DFT results

At the DD-PBE0 on HSE06 geometries level, a nearest-neighbor F_O–Sc_Hf pair in monoclinic HfO2 (P21/c) (charge -1, spin 1/2, on the O site with 3 Hf at a mean 2.08 Å, about C1 symmetry, nucleus: F with 1 Sc at 2.19 Å and 2 Hf at 2.19 to 2.23 Å, part of the defect, 2.19 Å from the atom with the most spin) shows an a_iso(¹⁹F) of 12.1 MHz, a ¹⁹F dipolar hyperfine coupling T (A∥ = A_iso + 2T) of 6.15 MHz and a net spin within the atom's Voronoi cell of 0.010 electrons.
At the r2SCAN on HSE06 geometries level, a nearest-neighbor F_O–Zr_Y pair in cubic Y2O3 (Ia-3) (charge +1, spin 1/2, on the Y site with 6 O at a mean 2.28 Å, about C1 symmetry, nucleus: F with 3 Y at 2.29 to 2.42 Å, part of the defect, 2.81 Å from the atom with the most spin) (remark: in a test radical the isotropic part was over 25% off the all-electron value) shows an a_iso(¹⁹F) of 152 MHz and a ¹⁹F dipolar hyperfine coupling T (A∥ = A_iso + 2T) of 13.8 MHz.